Calculated properties

Compound  Functional  Remark  Migration barrier of the pair of substitutional W and a vacancy on Rh sites (along [1-10]) [eV]  Migration barrier of the pair of substitutional W and a vacancy on Rh sites (along [33-2]) [eV]
grain-boundary diffusion of W along the Σ11 (113)[1-10] symmetric tilt boundary of fcc Rh  DFT-r2SCAN  this method missed its lab check  1.15  2.13